First-principles data

With scalar-relativistic CCSD(T), we obtain for an isolated Cu⁰–Sr⁰ atom pair (lowest electronic state found, relative to the separate atoms) (remark: not checked against measurements) an interaction energy (0.8 Å apart) of 312.2 eV, an interaction energy (0.9 Å apart) of 185.2 eV, an interaction energy (1 Å apart) of 114.5 eV, an interaction energy (1.5 Å apart) of 12.81 eV, an interaction energy (1.6 Å apart) of 8.354 eV and an interaction energy (1.8 Å apart) of 3.456 eV. With PBE0-D3(BJ)//ωB97X-D3(BJ), we obtain for the gas-phase dissociative electron attachment e⁻ + nBu → CH3CH2CH2CH + H⁻ (parent molecule: butyl radical) (remark: not checked against measurements; a ground state's spin is unsure) a thermochemical threshold energy at 0 K of 3.90 eV. With HSE06-D3(BJ)//r2SCAN+rVV10 with a ωB97M-V cluster correction, we obtain for the reaction O-MoCl4* + AlEt3 → O-MoEtCl3* + AlEt2Cl (ligand swap with a co-reactant; following O-H* + MoCl5 → O-MoCl4* + HCl; the grafted Mo is bonded to one O of the surface) on SiO2(101) surface (α-cristobalite) bearing 4.9 OH/nm² as single silanols (1.63 nm² cell) (remark: not checked against measurements) a reaction energy (from the separated reactants to the separated products) of -1.16 eV, a reaction energy (from the separated reactants to the adsorbed products, before desorption) of -2.52 eV and a desorption energy of the gaseous product of 1.36 eV. With rev-vdW-DF2, we obtain for CF3(ads) on clean W(110) (coverage 0.88 per nm², intact) (remark: at best metastable, as a reacted form is lower in r2SCAN+rVV10) a shortest bond from adsorbate C to surface W of 2.22 Å. With HSE06 on r2SCAN geometries, we obtain for an O atom (bonded to 2 Ga and 1 Zn; 2.98 Å from the defect) at an O vacancy holding one H (charge -1; as H on metal; the missing O was bonded to 2 Ga and 1 Zn; nearest metals Zn at 1.7 Å, Ga at 1.7 Å, Ga at 2.9 Å, Ga at 3.5 Å and In at 3.8 Å) in a-InGaZnO4 (low density, 4.75 g/cc) (remark: such values missed their lab check; a learned potential made the glass; metals trap two of the electrons, and in HSE06 such forms are almost never as stable as charge +1) a quadrupole coupling C_Q of ¹⁷O of 6.25 MHz. With RPBE + harmonic transition-state theory on rescaled rev-vdW-DF2 geometries and vibrations, we obtain for outward diffusion of C at the stepped Mo(321) surface (1.8 C atoms/nm², from its most stable site 2.15 to 4.3 Å deep to that up to 2.15 Å deep) a log10 of the rate constant in s⁻¹ (200 °C) of -2.0, a log10 of the rate constant in s⁻¹ (300 °C) of 0.6 and a log10 of the rate constant in s⁻¹ (400 °C) of 2.5. With HSE06 on r2SCAN geometries, we obtain for an O atom (bonded to 2 In and 1 Zn; 3.90 Å from the defect) at interstitial H (charge -1; as H on metal; nearest metals Ga at 1.7 Å, Ga at 1.8 Å, In at 2.7 Å, Zn at 3.0 Å and Ga at 3.3 Å) in a-In–Ga–Zn–O with cation ratio In:Ga:Zn = 2:1:2 (remark: such values missed their lab check; a learned potential made the glass; usually not the lowest form at this charge) a quadrupole coupling C_Q of ¹⁷O of -5.02 MHz. Calculations on Ta(NMe2)5 adsorbed on Si(111), with one CH3 on each top Si atom (coverage 0.87 per nm², intact) with r2SCAN+rVV10 in VASP (remark: not checked against measurements) yield an adsorption energy (negative if bound) of -0.64 eV. With PBEsol ΔSCF on r2SCAN+rVV10 geometries, we obtain for a Cl atom (in Cl3MoO; bonded to Mo; Cl-Mo 2.25 Å) of reacted MoOCl4 (split into Cl3MoO (on O and Ti) and Cl (on Ti)) on bare anatase-phase TiO2 (101) substrate (coverage 0.86 per nm²) (remark: its lab check passed, but had no case like this; other products may be lower) a core-level Cl 2p3/2 binding energy (from the vacuum level of the adsorbate-free surface, calibrated to one measured line) of 204.38 eV. Calculations on the reaction CF3C2H4SH → C3H4F3S* + H* (by S-H scission, opening one of the surface's Si-N bonds) on amorphous Si3N4, surface groups: 4.3 NH2/nm² + 4.3 NH/nm² (1.16 nm² cell) with r2SCAN+rVV10 (remark: its edge-sharing tetrahedra may be unusually reactive; one patch of a glass that a learned potential made; the slab has a lower form) yield a length of the new H-N bond in the product of 1.01 Å and a length of the new S-Si bond in the product of 2.18 Å. Calculations on the reaction H2(g) + C2H5* → H* + C2H6(g) (exchange with a surface group; the molecule's H atom bonds to the surface group's C atom, and the rest of the molecule stays on the surface) at a surface Ga atom on otherwise adsorbate-free GaN(11-20) surface (a neighbouring N bears H, 1.14 nm² cell) with transition-state theory on ωB97M-V//r2SCAN+rVV10 (remark: not checked against measurements) yield a log10 of the rate of crossing the barrier in s⁻¹ (from the gas at 1 Torr, per free site, 700 °C) of -5.2, a log10 of the rate of crossing the barrier in s⁻¹ (from the gas at 1 Torr, per free site, 900 °C) of -3.7 and a log10 of the rate of crossing the barrier in s⁻¹ (from the gas at 1 Torr, per free site, 1100 °C) of -2.6. With HSE06 on r2SCAN+rVV10 geometries, we obtain for a free-standing (11-20) film of 3 cation layers cut from hexagonal (P-3m1) La2O3 (indexed on a 3.9 × 3.9 × 6.1 Å cell, bare) (remark: not checked against measurements; the k-mesh can miss a band edge) an electron affinity (from the bulk band edge, mean of both faces) of -0.29 eV. With harmonic transition-state theory on RPBE//rev-vdW-DF2, we obtain for the reaction Ru(CH2CHCH2)2(cod)* → Ru(CH2CHCH2)(CH2CCH2)(cod)* + H* on Ru(0001) (cod: 1,5-cyclooctadiene) (remark: a bond is so stretched that an adsorbate may be little more than its pieces; it probably has a faster way to split) a log10 of the backward rate constant in s⁻¹ (300 °C, per site at unit coverages) of -3.6. Calculations on m-ZrO2 (P21/c) (stress-free) with RPA@r2SCAN on r2SCAN+rVV10 geometries (remark: not checked against measurements) yield an energy relative to the polar Pca21 phase of -39.3 meV per formula unit. With transition-state theory on HSE06-D3(BJ)//r2SCAN+rVV10, we obtain for H2O adsorbed on a full inhibitor layer of chlorotrimethylsilane (bound by SiMe3Cl + H* → SiC3H9* + HCl; 2.5 per nm²) on amorphous HfO2 surface with an OH density of 6.7 nm⁻² (1.19 nm² cell, gas at 10 Pa) (remark: r2SCAN+rVV10 missed its lab check on layers' densities and losses; one patch of a glass that a learned potential made) a log10 of the equilibrium fractional coverage by the intact molecule, ignoring reactions (250 °C) of -4.3. Calculations on the aqueous cleavage of the Zn-O bond of Zn(OH)(H2O)2-OIn(OH)2(H2O) (a cluster model of an oxide of In, Ga, Zn or Sn, such as IGZO or ITO) by oxalic acid (3 further explicit waters, etchant at 1 mol/L, an alternative to the lowest path found, a path on which the metal first binds the new group) with ωB97M-V/C-PCM//B3LYP-D4 (remark: this method missed its lab check; the vibrations don't confirm a saddle; the metal has fewer neighbors than in many solids, so may react far more easily than its film; the metal may hold too few waters; ωB97M-V's barriers on metals are below measured ones; forms with a further bridge, which can be much lower, were left out) yield a Gibbs energy barrier at 25 °C (largest rise from the reactants or any minimum reached first) of 60.6 kJ/mol. Calculations on zinc blende GaN doped with 45.8% Sc on the cation sites (stress-free, one quasi-random Ga26Sc22N48 cell) with HSE06 on r2SCAN+rVV10 geometries (remark: not checked against measurements) yield a highest filled level relative to the wurtzite phase's (aligned at the anions) of -0.22 eV and a lowest empty level relative to the wurtzite phase's (aligned at the anions) of -0.18 eV. With a collision-limit estimate on ωB97M(2)//PBE0-D3(BJ) with Lindemann falloff, we obtain for the gas-phase reaction AlH2(dmap) → AlH2(CH3NCH2CH(CH3)O) + CH3 (dmap: 1-dimethylamino-2-propoxide) (remark: not checked against measurements) a log10 of an upper bound on the rate constant in s⁻¹ (300 °C, in 100 Pa of N2) of -10.8. With r2SCAN+rVV10, we obtain for a surface Al atom (bonded to 6 Al, and to Cl of the adsorbate; 0.3 Å above the adsorbate-free surface's top heavy atom) beside intact adsorbed HfCl4 on clean Al(111) (coverage 0.91 per nm²) a shortest bond length Al-Al of 2.82 Å, a longest bond length Al-Al of 2.87 Å and a bond length Al-Cl (to the adsorbate) of 2.36 Å. With ωB97M-V without VV10//ωB97X-D3(BJ), we obtain for gaseous RhCl4 (name: rhodium tetrachloride) (remark: not checked against measurements) a mean static electronic polarizability of 16.0 Å³. Calculations on polar orthorhombic HfO2 with Ti substituting for 6.25% of the cations (clamped to the polar phase's (111) plane at -1% biaxial strain, in its own lowest orientation, one quasi-random Hf30Ti2O64 cell) with r2SCAN+rVV10 (remark: not checked against measurements) yield an energy relative to the polar Pca21 film of 0.0 meV per formula unit. With PBEsol, we obtain for Au_5 on clean β-Mo2N(001) (lowest flat-lying form) a shortest Au-Au distance within the cluster of 2.81 Å, a shortest distance to a surface N atom of 2.58 Å, a net Bader charge on the cluster of -2.18 e, a net Hirshfeld spin moment on the cluster of 0.0 μB and an adhesion energy against the free cluster frozen in this shape (positive if bound) of 13.25 eV. With r²SCAN, we obtain for a freestanding 0.84 nm thick membrane with (10-10) surface orientation, made of molybdenum phosphide (MoP) (P-6m2) (6 atomic layers, unlike faces with the top one P-terminated, with 9.7 Cl atoms/nm² adsorbed in an ordered layer on the top face, 300 K, current along [0001]) (remark: not checked against measurements; the adsorbed atoms are so close that they probably repel and overlap) a ballistic conductance per width of 7.47 G₀/nm, a ballistic conductance per cross-sectional area of 0.689 ×10¹⁵ S/m², a ratio to the bulk's ballistic conductance per area of 0.938, a ratio to the bulk's conductivity (at the same constant relaxation time) of 0.492 and a ratio to the clean film's ballistic conductance (along the same crystal direction) of 0.920. With r2SCAN-D4//ωB97X-D3(BJ), we obtain for the gas-phase dissociation AlMe2(OCH2CF3) → AlMe2 + OCH2CF3 (remark: not checked against measurements) a bond dissociation energy at 0 K of 4.92 eV. Calculations on In/Ta co-doped tetragonal HfO2 (P42/nmc) with 3.12% In and 3.12% Ta on the cation sites (stress-free, one quasi-random Hf30InTaO64 cell) with r²SCAN (remark: not checked against measurements; the tetragonal cell has distorted in this method) yield a shortest edge of the pseudocubic cell of 5.065 Å, a middle edge of the pseudocubic cell of 5.091 Å and a longest edge of the pseudocubic cell of 5.201 Å. Calculations on a freestanding 1 nm thick membrane with (111) surface orientation, made of cobalt (Co) (Fm-3m) (5 atomic layers, 300 K, current along [1-21]) with r2SCAN on rescaled PBEsol geometries (remark: not checked against measurements; a lower magnetic state may have been missed) yield a ballistic conductance per width (Fermi level shifted by -0.2 eV) of 14.7 G₀/nm, a ballistic conductance per width (Fermi level shifted by -0.1 eV) of 14.5 G₀/nm, a ballistic conductance per width (Fermi level shifted by +0.1 eV) of 15.0 G₀/nm and a ballistic conductance per width (Fermi level shifted by +0.2 eV) of 14.7 G₀/nm. Calculations on Y3PbC (Pm-3m) (r2SCAN structure) with r2SCAN + spin-orbit coupling yield a ballistic conductance per area (across the (001) plane) of 0.357 ×10¹⁵ S/m², a ballistic conductance per area (across the (110) plane) of 0.338 ×10¹⁵ S/m² and a ballistic conductance per area (across the (111) plane) of 0.336 ×10¹⁵ S/m². With rev-vdW-DF2, we obtain for the reaction Ti(N(CH3)2)2Cl2* → Ti(N(CH3)2)2Cl* + Cl* on N/Ti-terminated TiN(100) a Ti-Cl distance in the transition state (breaking bond) of 3.60 Å, a magnitude of the transition state's imaginary frequency (rigid slab) of 39 cm-1, a net Bader charge on the adsorbate in the transition state of -0.82 e and a zero-point correction to the forward barrier of -0.05 eV. With r²SCAN, we obtain for an O atom (bonded to 4 In; 3.01 Å from the defect) at an O vacancy (charge +2; the missing O was bonded to 3 In; nearest metals In at 1.7 Å, In at 2.3 Å, In at 2.4 Å, In at 3.1 Å and In at 3.3 Å) in a-In–Ga–Zn–O with cation ratio In:Ga:Zn = 10:1:1 (remark: such values missed their lab check; a learned potential made the glass; includes a lasting rearrangement of the glass; the sign means little, as η is near 1) a quadrupole coupling C_Q of ¹⁷O of 2.63 MHz and a field-gradient asymmetry η of 0.91. With RPBE//rev-vdW-DF2, we obtain for C2H2 on the Al/Rh-terminated (110) surface of RhAl (remark: the same calculation in rev-vdW-DF2 missed its lab check) an adsorption energy (negative if bound) of -1.70 eV and a formation energy (against CH4(g) and H2(g)) of 2.83 eV. Calculations on the conversion of adsorbed CHCHCHCHCH and adsorbed oxygen into adsorbed CHCHCHCCH and adsorbed OH on Cu(111) with optB88-vdW//rev-vdW-DF2 (remark: not checked against measurements) yield a reaction energy (each species adsorbed separately) of -0.13 eV.